At the PBEsol+DMFT level, Mo$_2$PtWS$_8$ (P$\bar{6}$m2, no. 187) shows a largest long-lived d-shell local moment in the paramagnetic state of 0.012 Bohr magnetons, an instantaneous d-shell moment (maximum over sites) of 1.741 Bohr magnetons and a quasiparticle mass renormalization of 1.004.
At the PBEsol+DMFT level, GaFe$_3$Sb$_2$ (P6/mmm, no. 191) shows a largest long-lived d-shell local moment in the paramagnetic state of 1.595 Bohr magnetons, an instantaneous d-shell moment (maximum over sites) of 2.235 Bohr magnetons and a quasiparticle mass renormalization of 3.779.
At the PBEsol+DMFT level, Ti$_5$Sc (P$\bar{6}$2m, no. 189) shows a largest long-lived d-shell local moment in the paramagnetic state of 0.165 Bohr magnetons, an instantaneous d-shell moment (maximum over sites) of 1.687 Bohr magnetons and a quasiparticle mass renormalization of 1.205.
At the PBEsol+DMFT level, Mn$_4$Co$_3$Fe (Im$\bar{3}$m, no. 229) shows a largest long-lived d-shell local moment in the paramagnetic state of 3.172 Bohr magnetons and an instantaneous d-shell moment (maximum over sites) of 3.425 Bohr magnetons.
At the PBEsol+DMFT level, PtMoW$_2$ (P4/mmm, no. 123) shows a largest long-lived d-shell local moment in the paramagnetic state of 0.107 Bohr magnetons, an instantaneous d-shell moment (maximum over sites) of 1.737 Bohr magnetons and a quasiparticle mass renormalization of 1.036.
According to PBEsol+DMFT, Mo2RhAl (P4/mmm) has a largest long-lived d-shell local moment in the paramagnetic state of 0.092 Bohr magnetons, an instantaneous d-shell moment (maximum over sites) of 1.763 Bohr magnetons and a quasiparticle mass renormalization of 1.126.
At the PBEsol+DMFT level, FeGa$_2$AsS$_3$ (Cm, no. 8) (remark: not the ground state) shows a largest long-lived d-shell local moment in the paramagnetic state of 3.213 Bohr magnetons and an instantaneous d-shell moment (maximum over sites) of 3.328 Bohr magnetons.
At the PBEsol+DMFT level, NiPtCo$_2$Fe$_2$ (P4/mmm, no. 123) shows a largest long-lived d-shell local moment in the paramagnetic state of 2.504 Bohr magnetons and an instantaneous d-shell moment (maximum over sites) of 2.737 Bohr magnetons.
At the PBEsol+DMFT level, TiSi$_3$C$_4$ (Amm2, no. 38) (+0.75% [010] uniaxial strain) shows a largest long-lived d-shell local moment in the paramagnetic state of 0.000 Bohr magnetons and an instantaneous d-shell moment (maximum over sites) of 1.435 Bohr magnetons.
At the PBEsol+DMFT level, InCoNiSc (F$\bar{4}$3m, no. 216) shows a largest long-lived d-shell local moment in the paramagnetic state of 0.677 Bohr magnetons, an instantaneous d-shell moment (maximum over sites) of 1.514 Bohr magnetons and a quasiparticle mass renormalization of 2.022.
At the PBEsol+DMFT level, Cu3Au-type Ni$_3$Pt (-1% (110) biaxial strain) shows a largest long-lived d-shell local moment in the paramagnetic state of 0.318 Bohr magnetons, an instantaneous d-shell moment (maximum over sites) of 1.055 Bohr magnetons and a quasiparticle mass renormalization of 1.972.
According to PBEsol+DMFT, Fe$_2$RuIrSr$_2$Ge$_4$ (C222, no. 21) has a largest long-lived d-shell local moment in the paramagnetic state of 1.069 Bohr magnetons, an instantaneous d-shell moment (maximum over sites) of 1.984 Bohr magnetons and a quasiparticle mass renormalization of 2.015.
According to PBEsol+DMFT, CuO (P42/mmc) (+1.2% uniaxial strain along [001]) has a largest long-lived d-shell local moment in the paramagnetic state of 0.832 Bohr magnetons and an instantaneous d-shell moment (maximum over sites) of 0.937 Bohr magnetons.
At the PBEsol+DMFT level, Mo$_2$W$_2$S$_7$Se (P3m1, no. 156) (+1.5% (0001) biaxial strain) shows a largest long-lived d-shell local moment in the paramagnetic state of 0.081 Bohr magnetons and an instantaneous d-shell moment (maximum over sites) of 1.741 Bohr magnetons.
At the PBEsol+DMFT level, VNb (Cmmm) shows a largest long-lived d-shell local moment in the paramagnetic state of 0.434 Bohr magnetons, an instantaneous d-shell moment (maximum over sites) of 1.946 Bohr magnetons and a quasiparticle mass renormalization of 1.335.
According to PBEsol+DMFT, LaY2CuO6 (Pm) has a largest long-lived d-shell local moment in the paramagnetic state of 0.000 Bohr magnetons and an instantaneous d-shell moment (maximum over sites) of 0.815 Bohr magnetons.